Calculated properties

Compound	Space group	Case	Method	Remark	Specific surface energy [J m⁻²]	measured
Ba₂Pb(11-23) surface	P6₃/mmc, No. 194	-	r2SCAN	perhaps lowered by a distortion	0.47	-
(C₂H₆)(CH₄)(HCl)₂(PCl₂F)	P1, No. 1	(111)-oriented surface	r2SCAN+rVV10	-	0.08	-
MgSiTeO₆(210) surface	P4₂nm, No. 102	-	r2SCAN	may be polar	1.49	-
Sc₂S₃(20-1) surface	C2/m, No. 12	-	r2SCAN	-	0.45	-
Cs₂Ba₃O(031) surface	Pmmn, No. 59	-	r2SCAN	-	0.15	-
HfZrO	P21/c	(11-1) surface	r2SCAN	-	2.11	-
Sc2MoB5	Cmcm	(111) surface	r2SCAN	-	2.68	-
KSbP₂S₆(100) surface	P1, No. 1	-	r2SCAN	-	0.09	-
Fe₈Co₃Ga(001) surface	P4/mmm, No. 123	-	r2SCAN	-	2.16	-
CuZn₂GaS₄(201) surface	P222₁, No. 17	-	r2SCAN	may be polar	0.66	-
PbLa₂S₄(211) surface	I-42d, No. 122	-	r2SCAN+rVV10	-	0.80	-
Rb2TiIr2WO12	Cm	(112) surface	r2SCAN	perhaps lowered by a distortion	0.70	-
In₃AlO₆(11-23) surface	R-3, No. 148	-	r2SCAN	-	1.37	-
Ta3SiC	Cmcm	(130) surface	r2SCAN	-	1.89	-
ThPa₂Te₃(041) surface	Cmcm, No. 63	-	r2SCAN+rVV10	perhaps lowered by a distortion	0.91	-
LiGa₃SnP₄(11-21) surface	P3m1, No. 156	-	r2SCAN+rVV10	may be polar	0.97	-
CsLiGa₂S₂Cl₄(10-10) surface	P3₁, No. 144	-	r2SCAN	-	0.20	-
RhIrSe₃(2-1-13) surface	R-3, No. 148	-	r2SCAN+rVV10	-	1.23	-
α-HgI₂(113) surface	-	-	r2SCAN+rVV10	-	0.22	-
LiIn₂S₄(310) surface	Fd-3m, No. 227	-	r2SCAN	-	0.13	-
Ni₃Ge(201) surface	Pmmn, No. 59	NM calculation	r2SCAN	-	1.82	-
RbSbS₂(111) surface	C2/c, No. 15	-	r2SCAN+rVV10	-	0.28	-
alpha-As₂Te₃(100) surface	-	-	r2SCAN+rVV10	-	0.21	-
zinc-blende ZnSe(110) surface	F-43m, No. 216	-	r2SCAN+rVV10	-	0.56	surface energy 0.6 J/m² ((110) face, fracture energy, fracture experiments)